First-principles data

r²SCAN+rVV10 predicts that the polar Pca2₁ phase of Hf0.5Zr0.5O2 with 6.25 cat.% Y and compensating vacancies on 1.56% of O sites ((001) film at 0% biaxial strain, one quasi-random Hf15Zr15Y2O63 cell) has an effective coordination number of Y of 6.4, a mean bond length at Y sites of 2.257 Å, an effective coordination number of Hf of 6.7, a mean bond length at Hf sites of 2.131 Å, an effective coordination number of Zr of 6.6 and a mean bond length at Zr sites of 2.142 Å. r²SCAN+rVV10 gives non-polar orthorhombic (Pbcn) HfO2 with Y on 6.25% of the cation sites and compensating vacancies on 1.56% of the O sites, with the dopants filling adjacent cation planes in turn, normal to the polar phase's b axis (stress-free, Hf30Y2O63 cell) an effective coordination number of Y of 5.3, a mean bond length at Y sites of 2.214 Å, an effective coordination number of Hf of 5.8, a mean bond length at Hf sites of 2.079 Å, an effective coordination number of O of 2.9 and a mean bond length at O sites of 2.084 Å. r²SCAN+rVV10 gives rutile TiO2 with 2 Y for Ti and 1 O vacancy in 24 formula units (lowest arrangement found, stress-free, space group P1) (remark: not checked against measurements; the rutile cell can't hold a distortion that may lower it) an effective coordination number of Y of 6, a greatest distance of any Y atom from its ideal site of 0.15 Å and a greatest distance of any O atom from its ideal site of 0.40 Å. r²SCAN+rVV10 gives monoclinic (P21/c) HfO2 with Y on 3.12% of the cation sites, Sc on 3.12% of the cation sites and compensating vacancies on 1.56% of the O sites (stress-free, one quasi-random Hf30YScO63 cell) an effective coordination number of Y of 6.7, a mean bond length at Y sites of 2.247 Å, an effective coordination number of Hf of 6.7, a mean bond length at Hf sites of 2.124 Å, an effective coordination number of Sc of 5.9 and a mean bond length at Sc sites of 2.109 Å. r²SCAN+rVV10 gives t-ZrO2:Y (P42/nmc) with 6.25% Y on the cation sublattice and 1.56% charge-compensating V_O on the O sublattice (clamped to the polar phase's (001) plane at +2% biaxial strain, in its own lowest orientation, one quasi-random Zr30Y2O63 cell) (remark: the tetragonal cell is distorted, and is tetragonal only on average) an effective coordination number of Y of 7.5, a mean bond length at Y sites of 2.336 Å, an effective coordination number of Zr of 6.1, a mean bond length at Zr sites of 2.133 Å, an effective coordination number of O of 3.1 and a mean bond length at O sites of 2.142 Å. r²SCAN+rVV10 gives Y-doped anatase TiO2 with 4 Y substituting for Ti and 2 oxygen vacancies per 8 formula units (lowest arrangement found, stress-free, space group C2/c) (remark: not checked against measurements; the anatase cell is probably only metastable; the anatase cell is partly reconstructed) an effective coordination number of Y of 5.9, a greatest distance of any Y atom from its ideal site of 1.36 Å and a greatest distance of any O atom from its ideal site of 1.63 Å. r²SCAN+rVV10 predicts that antipolar orthorhombic (Pbca) ZrO2 with Y on 12.5% of the cation sites and compensating vacancies on 3.12% of the O sites, with the dopants clustered on neighbouring sites (stress-free, Zr28Y4O62 cell) has an effective coordination number of Y of 6.4, a mean bond length at Y sites of 2.271 Å, an effective coordination number of Zr of 6.6, a mean bond length at Zr sites of 2.141 Å, an effective coordination number of O of 3.4 and a mean bond length at O sites of 2.152 Å. r²SCAN+rVV10 predicts that tetragonal (P42/nmc) HfO2 with Y on 6.25% of the cation sites, Gd on 6.25% of the cation sites and compensating vacancies on 3.12% of the O sites (stress-free, one quasi-random Hf28Y2Gd2O62 cell) (remark: the tetragonal cell is distorted, and is tetragonal only on average) has an effective coordination number of Y of 7.5, a mean bond length at Y sites of 2.303 Å, an effective coordination number of Hf of 6.7, a mean bond length at Hf sites of 2.135 Å, an effective coordination number of Gd of 7.9 and a mean bond length at Gd sites of 2.382 Å.